{"compound": "W₂MoN₃", "space_group": "P6̄m2", "system": "uniaxial strain ∥ [11̄00]: -3%, transverse dimensions constant", "method": "DFT (PBE)", "DOS within ~0.2 eV of EF [states/eV per atom]": 0.524, "strain energy [meV/atom]": 19.10, "σ (uniaxial, tension positive) [GPa]": -20.94}
{"compound": "Mo₂SSe₃", "system": "isolated sheet, in-plane εxx = εyy = +2.25%", "method": "DFT (LDA)", "lowest zone-center optical phonon frequency (negative if imaginary) [1/cm]": 111.5}